DFT results

Crystal; Space group; Functional; Result
MnFeW₂O₈; P2/c, monoclinic; r²SCAN+U; "maximum local moment m_max 4.19 μB; spontaneous magnetization 0.08 T; energy gain of the FM state over the most stable alternative spin configuration -6 meV per magnetic atom"
LiCr2O4; Imma; r²SCAN; "maximum local moment m_max 2.11 μB; spontaneous magnetization 0.95 T; absolute value of the spin polarization at E_F 100 %; energy gain of the FM state over the most stable alternative spin configuration 5 meV per magnetic atom"